Computed values

MgHgO2 [R-3m] by RPA@r²SCAN -> formation enthalpy -1.70 eV/atom
Ti2TaAl5 [No. 25] by rev-vdW-DF2 -> formation enthalpy -0.36 eV/atom
MgYAlSi2 [No. 156] by vdW-DF3-opt1 -> formation enthalpy -0.41 eV/atom
ordered In0.75Ga0.25P [No. 115] by PET-OMAD-S (machine-learned potential) -> formation enthalpy -0.24 eV/atom
Zr3As4 [No. 220] by PET-OMat-S (machine-learned potential) -> formation enthalpy -0.90 eV/atom
In5P2AsN2 [No. 160] by GGA-PBEsol -> formation enthalpy 0.06 eV/atom
Pb2TiS3Se3 [P3m1] by optPBE-vdW -> formation enthalpy -0.43 eV/atom
Al3GaS2Se4 [Cm] by MACE-MPA-0 (machine-learned potential) -> formation enthalpy -0.83 eV/atom
ordered Al0.5Ga0.5Pt [No. 139] by mBEEF -> formation enthalpy -0.84 eV/atom
D1a WNi4 by GGA-PBEsol -> formation enthalpy -0.13 eV/atom
TiNb3Si8 [No. 8] by GGA-PBEsol -> formation enthalpy -0.54 eV/atom
Ta2CSe2 [No. 166] by RPA@r²SCAN -> formation enthalpy -0.91 eV/atom